First-principles data

compound & symmetry & system & method & atomic volume [Å³/atom] \\
\hline
AlBN2 & P-4m2 & -3% uniaxial strain along [100] & SCAN+rVV10 & 8 \\
Zr2IClBr4 & Pm & - & HSE06+D3(BJ) & 30 \\